Computed values

r²SCAN+rVV10 run on am-HfO₂ with a surface OH concentration of 6.7 per nm², Hf atom (in C11H24HfN3; bonded to 3 N and 5 C, and to 2 O of the surface) of reacted HfCp(NMe2)3 (split into C9H17HfN2 (on O) and C2H7N (with H from the slab, with no bond to the surface)), coverage 0.84 per nm² (remark: one small patch, and a learned potential made the glass; other products may be lower) finished: vertical position with respect to the top non-H surface atom prior to adsorption = 1.2 Å
r²SCAN+rVV10 run on amorphous Al2O3 with 7.2 F per nm², Xe atom (no bond to the surface) of reacted XeF2 (split into Xe (with no bond to the surface) and 2 × F (on Al)), coverage 0.90 per nm² (remark: one small patch, and a learned potential made the glass; the surface is metastable, as it has a lower form; other products may be lower) finished: vertical position with respect to the top non-H surface atom prior to adsorption = 0.9 Å
r²SCAN+rVV10 run on α-cristobalite SiO2(101) with 4.9 single silanols per nm², C atom (in C5MoO5; bonded to O and Mo; C-O 1.15 Å, C-Mo 1.96 Å) of the adsorbed product of the step Mo(CO)6 → Mo(CO)5* + CO, coverage 0.61 per nm² (remark: the product may have lower forms) finished: vertical position with respect to the top non-H surface atom prior to adsorption = 3.6 Å
r²SCAN+rVV10 run on bare amorphous InGaZnO4, O atom (bonded to C and Si; O-C 1.41 Å, O-Si 1.69 Å) of intact adsorbed Si(OEt)4, coverage 0.86 per nm² (remark: one small patch, and a learned potential made the glass; at best metastable, as a reacted form is lower) finished: vertical position with respect to the top non-H surface atom prior to adsorption = 1.6 Å